First-principles data

r²SCAN predicts that orthorhombic Fe₂Ru₅Si (Pbam) (remark: not the ground state) has a bulk elastic modulus of 265 GPa.